DFT results

According to DFT-PBEsol, TiNiAl₂ (Cmcm) has an E_form of -0.5 eV/atom. According to DFT-HSE06, Li₂CdGeS₂Te₂ (Fmm2) has an electron effective mass of 0.30 m_0. At the DFT-r2SCAN level, In₂TaNbO₈ (P2) ((010)-plane biaxial strain: -1.5%) (remark: without LO-TO splitting) shows a highest-frequency Γ mode without LO–TO splitting of 828 cm-1. At the DFT-PBEsol level, ordered Zr₀.₅Ti₀.₅Al₃ (P6̄m2) shows a near-Fermi-level density of states (DOS, window half-width ≈ 0.2 eV) of 0.601 states/eV per atom, an arithmetic mean of the Voigt and Reuss shear moduli of 60.89 GPa, a polycrystalline Young's modulus (Hill) of 153.6 GPa, an elastic modulus C11 of 194.6 GPa, an elastic modulus C12 of 66.02 GPa and an elastic modulus C13 of 73.89 GPa. According to DFT-HSE06, PtPd₂Ga (Fmmm) has a volume per atom of 15 Å³/atom. According to vdW-DF2, K₂ZnSe₂ (Ibam) has a lowest q = 0 optical phonon frequency ν_opt (minus sign if imaginary) of 66.38 cm-1. According to DFT-HSE06, CdVO₃ (Cmcm) has an E_form of -2.1 eV/atom. According to DFT-r2SCAN, SnGe7C2 (I-4m2) (+2% biaxial strain in the (100) plane) has a volume per atom of 20 Å³/atom.